Calculated properties

With LDA, we obtain for ordered Hf₀.₅Zr₀.₅H₂ (space group R3̄m) a calculated energy band gap of 0.00 eV.